First-principles data

Compound  Space group  Case  Method  Remark  Result
InAlP2 (P-4m2) with Si on 6.25% of the P sites (1.4×10²¹ cm⁻³)  -  ordered alloy, periodic array of neutral dopants, at the undoped r2SCAN lattice, no spin-orbit coupling  TASK on r2SCAN geometries  not checked against measurements  energy of the conduction valley at 0.21 of the way from Γ to Z relative to the band edge (undoped host) 0.108 eV; change on doping in the energy of the conduction valley at 0.21 of the way from Γ to Z relative to the band edge 0.006 eV; energy of the conduction valley at R relative to the band edge (undoped host) 0.102 eV; change on doping in the energy of the conduction valley at R relative to the band edge 0.038 eV
diamond cubic Si  Fd-3m  In on Si's site next to S on Si's site, charge 0, spin 1/2, about C3v symmetry, nucleus: S with 3 Si at 2.38 to 2.39 Å and 1 In at 2.69 Å, part of the defect, 2.38 Å from the atom with the most spin  r2SCAN on HSE06 geometries  probably depends on the cell's size; the isotropic part lacks core polarization  isotropic ³³S hyperfine coupling a 231 MHz; axial ³³S hyperfine coupling b (A∥ = a + 2b) 2.94 MHz
reaction AlH(CH3)2* → Al(CH3)2* + H* on Al-terminated θ-CuAl2(001) precovered with 2.2 dmap per nm²  -  1.83 nm² cell, dmap: 1-dimethylamino-2-propoxide  harmonic transition-state theory on optB88-vdW//rev-vdW-DF2  the same calculation in rev-vdW-DF2 missed its lab check on clean surfaces' barriers; the layer rearranges into a higher form than its reference, and a lower one may exist; the surface itself rearranges  log10 of the forward rate constant in s⁻¹ (200 °C) 7.7; log10 of the forward rate constant in s⁻¹ (300 °C) 8.7; log10 of the forward rate constant in s⁻¹ (400 °C) 9.4
Rh(CO)2 adsorbed on Al/Rh-terminated RhAl(110) precovered with 5.9 Al(CH3) per nm²  -  1.01 nm² cell  RPBE//rev-vdW-DF2  the same calculation in rev-vdW-DF2 missed its lab check on clean surfaces  formation energy (against Rh(s), CH4(g), H2O(g) and H2(g)) 3.35 eV; change in adsorption energy from the clean surface (positive if weaker) 0.52 eV
Zr  P63/mmc  dissolved Re  RPBE on r2SCAN geometries  the same calculation in r2SCAN missed its lab check on differences between solutes  equilibrium activation energy of diffusion by vacancies, from its most stable site 2.78 eV
amorphous indium-zinc oxide (1:3 In:Zn)  -  O atom (bonded to 1 In and 3 Zn; 3.83 Å from the defect) at interstitial H (charge -1; as H on metal; nearest metals Zn at 1.6 Å, Zn at 1.7 Å, Zn at 2.8 Å, Zn at 3.1 Å and Zn at 3.2 Å)  HSE06 on r2SCAN geometries  such values missed their lab check; a learned potential made the glass; usually not the lowest form at this charge; includes a lasting rearrangement of the glass  quadrupole coupling C_Q of ¹⁷O -1.73 MHz
unpassivated, adsorbate-free Ge(001) surface, 2×1  -  reaction H2S(g) → SH* + H* (dissociative adsorption) at the two atoms of one dimer (bare Ge and bare Ge), surface supercell of 2.56 nm²  transition-state theory on RPBE//r2SCAN+rVV10  r2SCAN+rVV10 missed its lab check on barriers  log10 of the rate of crossing the barrier in s⁻¹ (from the gas at 1 Torr, per free site, 300 °C) 0.9; log10 of the rate of crossing the barrier in s⁻¹ (from the gas at 1 Torr, per free site, 400 °C) 1.1; log10 of the rate of crossing the barrier in s⁻¹ (from the gas at 1 Torr, per free site, 500 °C) 1.2; log10 of the rate constant of crossing the barrier in s⁻¹ (from the adsorbed state, 300 °C) 9.5; log10 of the rate constant of crossing the barrier in s⁻¹ (from the adsorbed state, 400 °C) 9.9
zinc-blende InP  -  defect pair of a Sn atom occupying an In lattice site and the P vacancy (Sn_{In}–V_{P}), charge +1, spin 1/2, about Cs symmetry, nucleus: In with 3 P at 2.55 to 2.58 Å, with the most spin, mean of 2 alike  HSE06  this charge is never the stable one; the isotropic part lacks core polarization  principal ¹¹⁵In hyperfine value (smallest in size) 799 MHz; principal ¹¹⁵In hyperfine value (middle in size) 806 MHz; principal ¹¹⁵In hyperfine value (largest in size) 952 MHz
gas-phase ligand exchange Nb((CH3)3CN)(N(CH3)2)3 + SiH2I2 → Nb((CH3)3CN)(N(CH3)2)2I + SiH2IN(CH3)2  -  -  transition-state theory with Eckart tunneling on PBE0-D3(BJ)//ωB97X-D3(BJ)  not checked against measurements; overstated, as the saddle lies below the reactants  log10 of the rate constant in cm³ molecule⁻¹ s⁻¹ (100 °C, high-pressure limit) -11.4; log10 of the rate constant in cm³ molecule⁻¹ s⁻¹ (200 °C, high-pressure limit) -12.6; log10 of the rate constant in cm³ molecule⁻¹ s⁻¹ (300 °C, high-pressure limit) -13.4; log10 of the rate constant in cm³ molecule⁻¹ s⁻¹ (400 °C, high-pressure limit) -13.9
amorphous In-Ga-Zn oxide (In:Ga:Zn = 3:2:1)  -  Ga atom (bonded to 5 O at 1.87 to 2.07 Å), defect-free, quenched sample 3  r2SCAN  such values missed their lab check; a learned potential made the glass  quadrupole coupling C_Q of ⁷¹Ga 19.1 MHz; field-gradient asymmetry η 0.74
clean monoclinic HfO₂(001) surface  -  etch step COF2(g) → COF (on 1 Hf and 1 O) + F (on 2 Hf), with the surface's Hf-O formed, and Hf-O parted (COF2 breaking its C-F bond), cell area 1.06 nm²  RPBE//r2SCAN+rVV10  not checked against measurements; the surface is metastable, as it has a lower form  adsorption energy before reaction (negative if bound) -0.01 eV; reaction energy (from the separated reactants to the product) -2.20 eV
α-cristobalite SiO₂(101) surface with 4.9 single silanol groups per nm²  -  band of the O-H stretch of weakly hydrogen-bonded OH bonded to Si (the higher in wavenumber of 2 such; one mode per cell) at the reacting site after the step O-SiMe3* + MoO2Cl2 → O-MoO2Cl* + SiMe3Cl (earlier: SiMe3(NMe2) binds at O-H and loses NMe2 as HNMe2), simulation cell of 1.6 nm²  rev-vdW-DF2  such values missed their lab check in r2SCAN+rVV10; the product may have lower forms  harmonic wavenumber 3626 cm-1
AlCo  Pm-3m  under uniaxial compression along [111], all other stress components relaxed  r2SCAN  past the first instability in r2SCAN  volume change (at 18% compressive strain) -12.3 %; volume change (at 20% compressive strain) -13.6 %; volume change (at 22% compressive strain) -15.0 %; volume change (at 24% compressive strain) -16.2 %; volume change (at 26% compressive strain) -17.2 %; volume change (at 28% compressive strain) -18.3 %
clean Mo(110) surface  -  F atom (bonded to Si) of intact adsorbed SiF2, adsorbed at an areal density of 0.89/nm²  r2SCAN ΔSCF on r2SCAN+rVV10 geometries  not checked against measurements  core-level F 1s binding-energy shift (relative to F bonded to Si in gaseous SiF2, after adding the adsorbate-free surface's work function) -3.18 eV; initial-state part of the F 1s shift (relative to F bonded to Si in gaseous SiF2, after adding the adsorbate-free surface's work function) -0.51 eV; final-state (screening) part of the F 1s shift (relative to F bonded to Si in gaseous SiF2, after adding the adsorbate-free surface's work function) -2.67 eV
alpha-Al₂O₃  -  defect pair of a C atom occupying an O lattice site and an Y atom occupying an Al lattice site (C_{O}–Y_{Al}), charge -1, spin 1/2, about C1 symmetry, nucleus: Al with 5 O at 1.88 to 2.07 Å and 1 C at 1.89 Å, 1.89 Å from the atom with the most spin  DD-PBE0 on HSE06 geometries  -  quadrupole coupling eQVzz/h of ²⁷Al -17.0 MHz; net spin on the atom (in its Voronoi cell) 0.009 electrons
monoclinic ZrO₂  P2₁/c  defect pair of an Al atom occupying a Zr lattice site and an Y atom occupying a Zr lattice site (Al_{Zr}–Y_{Zr}), charge -2, atom: O with 1 Al at 1.87 Å, 1 Zr at 2.08 Å and 1 Y at 2.25 Å, 1.9 Å from the defect  PBEsol ΔSCF on r2SCAN geometries  such values missed their lab check  core-level O 1s binding-energy shift (relative to the same site in the perfect crystal) -0.80 eV; core-level O 1s binding-energy shift (relative to the mean over O's sites in the perfect crystal) -1.03 eV
3R-MoS₂  -  Ce atom occupying a Mo lattice site (Ce_{Mo})  r2SCAN+rVV10  the spin is unsure  unpaired electrons (charge -1) 1; unpaired electrons (charge -2) 0.0; local moment on the Ce atom (charge -1, in its PAW sphere) 0.12 μB
Zr–N hydrolysis step in wet etching of surface-oxidized zirconium nitride by aqueous acid (H₃O⁺ on the ZrF₃-NH₂ cluster)  -  explicit solvation by 3 extra waters, 1 molar etchant, hydrolytic mechanism  r2SCAN-D4/SMD//B3LYP-D4  this method missed its lab check; includes the metal's uptake of water; the metal may hold too few waters  Gibbs energy of the reactant complex relative to the separated reactants (25 °C) -151.4 kJ/mol; Gibbs energy of the transition state relative to the separated reactants (Zr-N breaks and H transfer, 25 °C) -105.5 kJ/mol; Gibbs energy of the product complex relative to the separated reactants (25 °C) -167.4 kJ/mol
bixbyite In₂O₃  Ia-3  defect pair of a Mg atom occupying an In lattice site and a N atom occupying an O lattice site (Mg_{In}–N_{O}), charge +1, spin 1/2, on the In site with 6 O at a mean 2.19 Å, about C1 symmetry, nucleus: Mg with 5 O at 2.02 to 2.12 Å and 1 N at 2.34 Å, part of the defect, 2.34 Å from the atom with the most spin  DD-PBE0 on HSE06 geometries  the isotropic part lacks core polarization  isotropic ²⁵Mg hyperfine coupling a 4.72 MHz; axial ²⁵Mg hyperfine coupling b (A∥ = a + 2b) -0.30 MHz
scission of the Si-N bond of Si(NH₂)₃-NH₂ (a Si3N4 model cluster) by OH⁻ in aqueous solution  -  6 additional explicit H₂O, etchant at 1 mol L⁻¹, associative reaction path  ωB97M-V/SMD//B3LYP-D4  this method missed its lab check; ωB97M-V's Si-N barriers are far below those from measured etch rates  Gibbs energy barrier at 25 °C (largest rise from the reactants or any minimum reached first) 54.3 kJ/mol; log10 of the Eyring rate per bond in s⁻¹ (25 °C, 1 mol/L of etchant) 3.3; log10 of the second-order Eyring rate constant per bond in L mol⁻¹ s⁻¹ (25 °C, dilute limit) 3.3
clean MgO(100)  -  F atom (bonded to C, and to Mg of the surface; F-C 1.52 Å, F-surface Mg 2.08 Å) of intact adsorbed hexafluorobutadiene, adsorbed at an areal density of 0.71/nm²  r2SCAN ΔSCF on r2SCAN+rVV10 geometries  not checked against measurements; at best metastable, as a reacted form is lower  core-level F 1s binding-energy shift (relative to F bonded to C in gaseous C4F6, 1.35 Å from its heavy neighbour) -3.53 eV; initial-state part of the F 1s shift (relative to F bonded to C in gaseous C4F6, 1.35 Å from its heavy neighbour) -1.88 eV; final-state (screening) part of the F 1s shift (relative to F bonded to C in gaseous C4F6, 1.35 Å from its heavy neighbour) -1.65 eV
Al₈SbAs₇  F-43m  Si atom occupying a Sb lattice site (Si_{Sb}), chemically ordered alloy, elemental reservoirs (Δμ_i = 0 for all species)  r2SCAN with HSE06 band edges  not checked against measurements  formation energy with Fermi level in mid gap 1.04 eV; most stable charge with Fermi level in mid gap -1 e
(010)-oriented monoclinic ZrO₂ between two (001)-oriented TiN electrodes with O added at an areal density of 5.5 nm⁻²  -  interstitial F (2.1 Å into the monoclinic ZrO2(010) from the electrode's outer plane; nearest its centre are F at 0.0 Å, Ti at 2.1 Å and Zr at 2.2 Å) in a stack  PBEsol on r2SCAN geometries  atoms' shifts narrowly missed their lab check; one small model of the interface; includes a wider rearrangement of the stack  initial-state Ti 2p binding-energy shift caused by the defect (one atom 2.1 Å from the defect's centre) 0.31 eV; initial-state Zr 3d binding-energy shift caused by the defect (one atom 2.2 Å from the defect's centre) 0.27 eV; initial-state O 1s binding-energy shift caused by the defect (one atom 2.3 Å from the defect's centre) 0.10 eV; initial-state O 1s binding-energy shift caused by the defect (one atom 2.6 Å from the defect's centre, the lower in value of 2 sorts there) -0.18 eV; initial-state O 1s binding-energy shift caused by the defect (one atom 2.6 Å from the defect's centre, the higher in value of 2 sorts there) -0.11 eV; initial-state N 1s binding-energy shift caused by the defect (one atom 2.6 Å from the defect's centre) -0.14 eV
amorphous oxide with a metal composition of In:Ga:Zn = 4:2:3  -  In atom (neighbours O at 2.11, 2.12, 2.13, 2.18, 2.19 and 2.36 Å; nearest metal Zn at 3.12 Å; 7.28 Å from the defect) at an O vacancy holding one H (charge 0; as H on metal; the missing O was bonded to 1 In, 1 Ga and 1 Zn; nearest metals Ga at 2.1 Å, Zn at 2.2 Å, In at 2.5 Å, Zn at 3.0 Å and Zn at 3.5 Å)  HSE06 on r2SCAN geometries  not checked against measurements; a learned potential made the glass; it may ionize in a larger cell; this method's Ga and In couplings were 30 to 70% too small in two measured radicals; the isotropic part lacks core polarization; this form is never the stable one in HSE06  isotropic ¹¹⁵In hyperfine coupling 53.7 MHz; principal ¹¹⁵In hyperfine value (smallest in size) 52.4 MHz; principal ¹¹⁵In hyperfine value (middle in size) 52.5 MHz; principal ¹¹⁵In hyperfine value (largest in size) 56.1 MHz
Al,Ta-codoped polar orthorhombic Hf₀.₅Zr₀.₅O₂ (Pca2₁) with 6.25% Al and 6.25% Ta on the cation sites  -  coherent with the (001) plane of the polar phase at +2% biaxial strain, in its own most stable orientation, one SQS supercell (Hf₁₄Zr₁₄Al₂Ta₂O₆₄)  PBEsol  not checked against measurements  energy relative to the monoclinic film 69.6 meV per formula unit
amorphous indium-gallium oxide (1:1 In:Ga)  -  O atom (bonded to 2 In and 2 Ga; 2.85 Å from the defect) at an O vacancy (charge 0; the missing O was bonded to 3 In and 1 Ga; nearest metals Ga at 1.5 Å, In at 2.0 Å, In at 2.4 Å, In at 2.5 Å and Ga at 3.5 Å)  r2SCAN  not checked against measurements; a learned potential made the glass; with the core hole its sign may differ  initial-state O 1s binding-energy shift (relative to its element's mean in the defect-free film) -0.04 eV; initial-state O 1s binding-energy shift (relative to the same atom without the defect) -0.12 eV
surface step NiCl₂* + H* → NiCl* + HCl* on the Ni/Si-terminated NiSi(111) surface at a preadsorbed H coverage of 2.6 nm⁻²  -  A = 1.16 nm²  RPBE//rev-vdW-DF2  the layer rearranges into a higher form than its reference, and a lower one may exist; it may split as it lands; the barrier may be too low, as DFT didn't follow the whole path  activation barrier from the separately adsorbed reactants 1.09 eV
beta-Ga₂O₃  -  defect pair of a Ca atom occupying a Ga lattice site and a Ti atom occupying a Ga lattice site (Ca_{Ga}–Ti_{Ga}), charge +1, spin 1/2, on the Ga site with 6 O at a mean 2.00 Å and the Ga site with 6 O at a mean 2.00 Å, about C1 symmetry, nucleus: Ca with 6 O at 2.14 to 2.30 Å, part of the defect, 2.3 Å from the atom with the most spin  HSE06  the sign means little, as η is near 1  quadrupole coupling eQVzz/h of ⁴³Ca -3.89 MHz; field-gradient asymmetry η 0.92
Fd-3m Si_(1−x)Be_x with x = 0.781% (3.9×10²⁰ substitutional Be atoms per cm³)  -  neutral dopants in a periodic supercell, undoped r2SCAN lattice parameters, without SOC  HSE06 on r2SCAN geometries  this method missed its lab check  optical effective mass (undoped host with as many holes in rigid bands) 0.370 m_e; unscreened plasma energy (undoped host with as many holes in rigid bands) 1.70 eV
Ni atom inserted into amorphous Y₂Si₂O₇  -  averaged over the lowest-energy site in each cell  DD-PBE0 on r2SCAN geometries  not checked against measurements; a learned potential made the glass  transition level above valence band (+3/+2) 1.15 eV; transition level above valence band (+2/+1) 4.29 eV; transition level above valence band (+1/-1) 5.03 eV
reaction HfH(cyclo[CCHCHCHCH])CpCl* → HfH(cyclo[CCHCHCHCH])(Cp)* + Cl* on Hf/N-terminated HfN(100)  -  -  RPBE//rev-vdW-DF2  -  activation barrier from the adsorbed reactant 0.30 eV
amorphous indium-gallium oxide (1:5 In:Ga)  -  O atom (bonded to 2 In and 1 Ga; 2.81 Å from the defect) at an O vacancy holding one H (charge -1; as H on metal; the missing O was bonded to 3 Ga; nearest metals Ga at 2.0 Å, Ga at 2.2 Å, Ga at 2.2 Å, Ga at 3.4 Å and In at 3.5 Å)  r2SCAN  such values missed their lab check; a learned potential made the glass; it may ionize in a larger cell; metals trap two of the electrons, and in HSE06 such forms are almost never as stable as charge +1  quadrupole coupling C_Q of ¹⁷O 5.33 MHz; field-gradient asymmetry η 0.68